A-type La₂O₃, O interstitial by HSE06 hybrid DFT -> metastable trap level Et − Ev (0/+1) 0.53 eV, metastable trap depth Ec − Et (0/+1) 4.77 eV, metastable trap level Et − Ev (-1/0) 2.99 eV, metastable trap depth Ec − Et (-1/0) 2.32 eV, metastable trap level Et − Ev (-2/-1) 1.60 eV, metastable trap depth Ec − Et (-2/-1) 3.71 eV
orthorhombic UO₂Cl₂ (Pnma), substitutional F impurity at the O site, Wyck. 4c, x/a = 0.3, y/b = 0.25, z/c = 0.94 by r2SCAN with HSE06 band edges (remark: further charges may be stable) -> zero-phonon line for electron capture in charge state +1 2.10 eV, Franck–Condon shift for electron capture at charge +1 0.60 eV, avg. phonon energy (e⁻ capture at q = +1) 61 meV, lower bound on the Huang–Rhys factor S for electron capture in charge state +1 9.8, classical barrier for nonradiative electron capture in the +1 charge state 0.94 eV, emission maximum assuming radiative electron capture by a center of charge +1 1.50 eV
(111)-oriented cubic HfRuIrGa surface (F4̄3m), Ru-terminated, with Hf beneath and, on the other side, Ga-terminated, with Ir beneath by r2SCAN meta-GGA -> mean surface energy γ 2.86 J/m2, average isotropic surface stress (positive = tensile) 1.3 N/m
triclinic Ca₂ZrTiSi₂O₁₀ (P1̄), substitutional F impurity at the O site, Wyckoff site 2i, x = 0.39, y = 0.24, z = 0.57 by HSE06 hybrid DFT (remark: further charges may be stable) -> trap level Et − Ev (0/+1) 4.00 eV, trap depth Ec − Et (0/+1) 1.02 eV
orthorhombic InOCl (Pmmn) by HSE06 hybrid DFT -> theoretical monolayer band gap 4.30 eV
triclinic Ga₇AlO₁₂ (P1̄), vacancy on the Ga sublattice, 2i site at (0.09, 0.09, 0.7), under the growth conditions most favorable for the defect by r2SCAN with HSE06 band edges -> formation energy E_f of the defect with charge +3 for a Fermi level at the top of the valence band 2.82 eV, formation energy E_f of the defect with charge +2 for a Fermi level at the top of the valence band 3.40 eV, formation energy E_f of the defect with charge +1 for a Fermi level at the top of the valence band 4.43 eV, formation energy E_f of the defect with charge -2 for a Fermi level at the top of the valence band 8.96 eV, formation energy E_f of the defect with charge -3 for a Fermi level at the top of the valence band 11.27 eV
2H delafossite CuInO₂, vacancy on the Cu sublattice, at the defect's most favorable μ limit by r2SCAN with HSE06 band edges -> defect formation energy E^f for a mid-gap Fermi level 1.29 eV
(111)-oriented cubic YPd₃S₄ surface (Pm3̄n), terminated by a half-occupied layer of Y, with Pd₃S₄ beneath by r2SCAN meta-GGA -> Y surface-atom displacement along the outward normal, referenced to the slab center -0.53 Å